Computed values

compound  symmetry  system  theory  result
monoclinic C3IN  P2_1/m  with the lattice vectors of C3BrN  HSE06+D3  mean distance to the nearest neighbour 1.341 Å; mean distance from the I site to its first shell of neighbours 1.966 Å
rock-salt ScN  Fm-3m  +4.5% uniaxial strain along [111], other dimensions held  HSE06  mean distance to the nearest neighbour 2.279 Å; shortest distance from N to its first shell of neighbours 2.279 Å; longest distance from N to its first shell of neighbours 2.279 Å
B2 ZnMn  -  with the lattice vectors of MnAl  r2SCAN  mean distance to the nearest neighbour 2.621 Å; mean distance from the Zn site to its 8 nearest neighbours 2.621 Å
trigonal InHgRbBr6  P312  with the lattice vectors of CsHgInBr6  r2SCAN  mean distance to the nearest neighbour 2.824 Å; mean distance from the Rb site to its 6 nearest neighbours 3.619 Å
tetragonal Mo2Si  I4/mcm  with the lattice vectors of Ta2Si  r2SCAN  mean distance to the nearest neighbour 2.606 Å; mean distance from the Mo site to its 15 nearest neighbours 3.015 Å
Au4Ag2ZnCd  I4/mmm  +3% uniaxial strain along [110], other dimensions held  r2SCAN  mean distance to the nearest neighbour 2.877 Å; shortest distance from Zn to its first shell of neighbours 2.856 Å; longest distance from Zn to its first shell of neighbours 3.058 Å
cubic AlCa3O  Pm-3m  +1% axial strain along [110] at fixed cross-section  r2SCAN  mean distance to the nearest neighbour 2.617 Å; shortest distance from O to its first shell of neighbours 2.412 Å; longest distance from O to its first shell of neighbours 2.424 Å
PdAl2  Fm-3m  +3.6% biaxial strain in the (001) plane, other dimensions held  r2SCAN  mean distance to the nearest neighbour 2.618 Å; shortest distance from Pd to its first shell of neighbours 2.618 Å; longest distance from Pd to its first shell of neighbours 2.618 Å
orthorhombic ZnIr2La2  Immm  with the lattice vectors of La2Ni2Zn  r2SCAN  mean distance to the nearest neighbour 2.720 Å; mean distance from the Ir site to its 10 nearest neighbours 2.877 Å
tetragonal Ga2Cu4Y  I4/mmm  with the lattice vectors of YCu4Al2  r2SCAN  mean distance to the nearest neighbour 2.503 Å; mean distance from the Ga site to its 10 nearest neighbours 2.623 Å
tetragonal AuTa  P4/nmm  with the lattice vectors of TaPt  r2SCAN  mean distance to the nearest neighbour 2.776 Å; mean distance from the Au site to its 14 nearest neighbours 2.975 Å
tetragonal Mg2SiGeBi4  I-4  with the lattice vectors of Mg2SiGeSb4  r2SCAN  mean distance to the nearest neighbour 2.669 Å; mean distance from the Bi site to its 4 nearest neighbours 2.720 Å
tetragonal SnMnSr2O6  I4/m  biaxially strained by +2.4% in the (001) plane, cell otherwise fixed  HSE06  mean distance to the nearest neighbour 2.080 Å; shortest distance from O to its first shell of neighbours 1.904 Å; longest distance from O to its first shell of neighbours 2.079 Å
rhombohedral AlBiO3  R3c  [1-100]–[11-20] shear strain: +6.75%  r2SCAN  mean distance to the nearest neighbour 1.948 Å; shortest distance from O to its first shell of neighbours 1.849 Å; longest distance from O to its first shell of neighbours 2.044 Å
tetragonal MoCdSr2O6  I4/m  with the lattice vectors of Sr2ZnMoO6  HSE06  mean distance to the nearest neighbour 2.019 Å; mean distance from the Cd site to its 6 nearest neighbours 2.173 Å
tetragonal ZnSrAsF  P4/nmm  with the lattice vectors of BaZnAsF  PBEsol  mean distance to the nearest neighbour 2.565 Å; mean distance from the Sr site to its 4 nearest neighbours 2.528 Å
orthorhombic PdCs2Se2  Immm  with the lattice vectors of Cs2PdS2  HSE06  mean distance to the nearest neighbour 2.881 Å; mean distance from the Se site to its 2 nearest neighbours 2.461 Å
CmCo2  Fd-3m  on the lattice of CmPt2  PBEsol  mean distance to the nearest neighbour 2.852 Å; mean distance from the Co site to its 6 nearest neighbours 2.697 Å
monoclinic Al4SrO7  C2/c  +2% axial strain along [010] at fixed cross-section  r2SCAN  mean distance to the nearest neighbour 1.820 Å; shortest distance from Al to its first shell of neighbours 1.735 Å; longest distance from Al to its first shell of neighbours 1.814 Å
tetragonal Al3Mg  I4/mmm  with the lattice vectors of VAl3  r2SCAN  mean distance to the nearest neighbour 2.648 Å; mean distance from the Mg site to its 12 nearest neighbours 2.738 Å
orthorhombic AlMo3  Cmcm  with the lattice vectors of Ta3Al  r2SCAN  mean distance to the nearest neighbour 2.700 Å; mean distance from the Mo site to its 14 nearest neighbours 3.037 Å
Al4P3As  P-4m2  +1.6% uniaxial strain along [100], other dimensions held  r2SCAN  mean distance to the nearest neighbour 2.393 Å; shortest distance from Al to its first shell of neighbours 2.383 Å; longest distance from Al to its first shell of neighbours 2.451 Å
tetragonal IrCeSi3  I4mm  with the lattice vectors of LuIrSi3  PBEsol  mean distance to the nearest neighbour 2.465 Å; mean distance from the Ce site to its 17 nearest neighbours 3.177 Å
PbGaAlSe4  P4/nbm  on the lattice of PbGaAlS4  HSE06  mean distance to the nearest neighbour 2.482 Å; mean distance from the Se site to its 2 nearest neighbours 2.381 Å